Task: estimate the HISS result for the point defect Sr_Hf in monoclinic HfO₂ (#14) (net magnetization 0 μB (q = 0), 1 μB (q = -1), metastable geometry for q = -1) (remark: one charge is never the lowest (negative U); the carrier changes its orbital on the way; one vibration describes it poorly; the host also self-traps holes; such barriers missed their lab check, and real ones can be far lower).
Answer: classical barrier for hole capture at charge state -1 (configuration-coordinate diagram) 0.74 eV